DFT results

With GGA-PBEsol, we obtain for neutral antisite Si on the C sublattice (site 1 of 3) in 6H-silicon carbide (space group P63mc) (48-atom host supercell) a mean outward shift of the defect site's first shell of neighbours of 0.233 Å and a largest shift of a host atom of 0.312 Å.
With GGA-PBEsol, we obtain for a neutral Li vacancy (5-fold site) in Li4AgF5 (space group C2/m) (30-atom host supercell) a mean outward shift of the defect site's first shell of neighbours of 0.151 Å and a largest shift of a host atom of 0.222 Å.
Calculations on a neutral Si vacancy (site 1 of 2) in HfTiSi2O8 (space group I-4m2) (36-atom host supercell) with GGA-PBE yield a mean outward shift of the defect site's first shell of neighbours of 0.216 Å and a largest shift of a host atom of 0.622 Å.
With GGA-PBEsol, we obtain for a neutral P vacancy (site 2 of 3) in B2NP (space group Cm) (36-atom host supercell) a mean outward shift of the defect site's first shell of neighbours of -0.184 Å and a largest shift of a host atom of 0.422 Å.